Simulation summary

RhRuVZn in P4/nmm was studied in PBEsol, Reuss's bound at 300 K, where its PBEsol Reuss bulk modulus K_R at 300 K equals 236 GPa. AgBS₂ in I4̄2d was studied in PBEsol, Reuss's bound at 300 K, where its PBEsol Reuss bulk modulus K_R at 300 K equals 99 GPa. Within PBEsol, Reuss's bound at 300 K, ScNiB4 in Cmmm is found to have a PBEsol Reuss bulk modulus K_R at 300 K of 210.9 GPa. Within PBEsol, Reuss's bound at 300 K, B₂CaRh₃ in P6/mmm is found to have a PBEsol Reuss bulk modulus K_R at 300 K of 201 GPa. C₂CoLiO₆ in P3̄1c was studied in PBEsol, Reuss's bound at 300 K, where its PBEsol Reuss bulk modulus K_R at 300 K equals 70 GPa. Within PBEsol, Reuss's bound at 300 K, Be₂Gd₂Ir₅Sn in P4/mbm is found to have a PBEsol Reuss bulk modulus K_R at 300 K of 179 GPa. Li₂LuO₄Y in P2₁/m was studied in PBEsol, Reuss's bound at 300 K, where its PBEsol Reuss bulk modulus K_R at 300 K equals 122.4 GPa. LuPa₂Pt₅Sc₂ in Cmcm was studied in PBEsol, Reuss's bound at 300 K, where its PBEsol Reuss bulk modulus K_R at 300 K equals 124.9 GPa. Within PBEsol, Reuss's bound at 300 K, CuN₂P in I4̄2d is found to have a PBEsol Reuss bulk modulus K_R at 300 K of 214.9 GPa. CsO₆SbU in Imma was studied in PBEsol, Reuss's bound at 300 K, where its PBEsol Reuss bulk modulus K_R at 300 K equals 86 GPa.